Simulation summary

crystal; space group; case; functional; result
Ge; -; -; PBEsol+SOC; near-Fermi-level density of states (DOS, window half-width ≈ 0.2 eV) 0.018 states/eV per atom
Ti2PbSrO6; P4/mmm; -1% biaxial strain parallel to (001); MACE-MPA-0 (machine-learned potential); "strain energy 2.605 meV per atom; average in-plane stress (tensile positive) -3.435 GPa"
GeHf2N4; Pm; -; PET-OMat-S (machine-learned potential); volume per atom 15.1 Å^3/atom
Si2CGe; P-4m2; -1% biaxial strain parallel to (001); LDA; volume per atom 14.4 Å^3/atom
fluorite-type NiSi2; -; -; revPBE; "N(EF) 0.308 states/eV per atom; average Fermi velocity 7.032 10⁵ m/s; shear modulus (VRH average) 48.45 GPa; Young's modulus E in the Hill approximation 130.8 GPa; C11 183.8 GPa; C12 125.4 GPa"
Gd4Ir3Ge8; Pmm2; -; PBE+U; max. atomic spin moment ms 6.930 μ_B
PtHfS4; P2/m; -; HSE06@PBE; theoretical Eg 1.26 eV
kesterite SnZnCu2Se4; I-4; +0.75% biaxial strain parallel to (001); PET-OMAD-S+D3(BJ) (machine-learned potential); "strain energy 0.461 meV per atom; average in-plane stress (tensile positive) 0.454 GPa"
Ti2HfBaO7; Imma; P = 16 GPa; HSE06; theoretical lowest direct bandgap 4.244 eV
AlRu2Nb; Fm-3m; P = 3 GPa; r2SCAN; theoretical Eg 0.00 eV
SnAl2SrO6; P4/mmm; -; PBE; "crystallographic density Dx 5.571 g cm⁻³; mean NN distance 2.017 angstrom; cell parameter a 3.781 angstrom; c-axis length 7.430 angstrom; average distance from the Sn site to its 12 nearest neighbors 2.582 angstrom"
AlLiPI; P63mc; -1% biaxial strain parallel to (0001); PBEsol; "strain energy 1.076 meV per atom; average in-plane stress (tensile positive) -0.647 GPa"